Simulation summary

cobalt triphosphide skutterudite, compare: elements by RPBE → DFT-RPBE band gap energy Eg 0.00 eV; vs experimental value: band gap = 0.43 eV (skutterudite, 298 K)